Calculations on the neutral $\mathrm{Va_{S}}$ defect (next to 4 Co) in rhombohedral cobalt nickel vanadium sulfide Co$_{4}$NiVS$_{8}$ (#160) (28 atoms per supercell) with GGA-PBEsol yield a mean outward shift of the defect site's first shell of neighbours of 0.052 Å and a largest shift of a host atom of 0.101 Å.
With PBEsol+SOC, we obtain for tetragonal calcium manganese iridium germanide CaMnIrGe$_{2}$ (100) (#119) (4.0 Å thin film) a net moment of 0.77 μB per atom.
With r²SCAN, we obtain for Si3Ge2Sn (Cm) a lattice constant a of 13.37 Å, a lattice constant b of 4.017 Å and a lattice constant c of 5.711 Å.
With HSE, we obtain for the (0001) surface of CsMo3S3 (P63/m) (8.8 Å film) a calculated band gap of 0.22 eV.
With r2SCAN+rVV10+SOC, we obtain for the $\mathrm{Bi_{Ti}}$ defect (8-fold site) in hexagonal intermetallic Ti$_{5}$Sn$_{3}$ (#193) (1 in every 20 substituted) a density of states within about 0.4 eV of the Fermi level of 0.856 states/eV per atom.
Calculations on the $\mathrm{Ni_{Co}}$ defect (next to 8 Si) in tetragonal vanadium cobalt silicide VCo$_{3}$Si$_{5}$ (#119) (1 in every 12 substituted) with r²SCAN yield a lattice constant a of 3.766 Å, a lattice constant c of 16.21 Å, a mean distance from the doped site to its 8 nearest neighbours of 2.342 Å and a change in volume per atom of 0.180 %.
With r2SCAN+rVV10, we obtain for orthorhombic potassium barium bismuth oxide KBa$_{2}$BiO$_{5}$ (010) (#71) (12.9 Å thin film) an ionization potential of 4.99 eV.
Calculations on Rb2MgClBr3 (Immm) with HSE yield a volume of 33.1 Å³ per atom.
Calculations on the neutral $\mathrm{Va_{Te}}$ defect (6-fold site) in orthorhombic niobium telluride NbTe$_{5}$ (#63) (36-atom supercell, Nb-rich conditions) with rVV10 yield a defect formation energy of 0.23 eV.
Calculations on monoclinic ordered In$_{0.5}$Ga$_{0.25}$Al$_{0.25}$Te (#5) with PET-OMat-S (machine-learned potential) (remark: without LO-TO splitting) yield a top optical phonon of 304 cm⁻¹.
Calculations on the $\mathrm{Mn_{Li}}$ defect in layered LiNbO$_{2}$ (25% Mn substitution) with PBEsol+DMFT yield a largest lasting moment of a d shell in the paramagnet of 4.459 μB and a largest instantaneous moment of a d shell of 4.521 μB.
With r²SCAN, we obtain for the $\mathrm{Se_{Zn}}$ defect in ZnGeO$_{3}$ ilmenite (1 in every 8 substituted) a substitution energy of 5.75 eV.